r²SCAN predicts that hafnium at the vanadium position in zircon-type ScVO₄ (I4₁/amd, tetragonal) (1 out of 8) has an a of 6.792 Å, a lattice parameter c of 6.221 Å, a mean distance between the dopant and its 4 nearest neighbours of 1.929 Å and a volume change per atom of 2.033 %.